Sc2Se3 in C2/m by hybrid DFT (HSE06) => lowest zone-center optical phonon frequency (negative if imaginary) 62.88 cm⁻¹
In3Al2As5 in R3m, No. 160 by DFT (r2SCAN) => lowest zone-center optical phonon frequency (negative if imaginary) 35.35 cm⁻¹, Tr(κL)/3 at 300 K 17.63 W/m·K, lattice thermal conductivity perpendicular to the c axis at 300 K 21.11 W/m·K, directionally averaged lattice thermal conductivity at 300 K without isotope scattering 17.65 W/m·K
VSb4 in C2/c, No. 15 by PET-OMat-S (machine-learned potential) => lowest zone-center optical phonon frequency (negative if imaginary) 52.73 cm⁻¹
Sc2InAl2N5 in C2/m by DFT (PBEsol) => lowest zone-center optical phonon frequency (negative if imaginary) 160.7 cm⁻¹, average electronic part of the relative permittivity 7.871, n_avg (long-wavelength limit, mean over directions) 2.805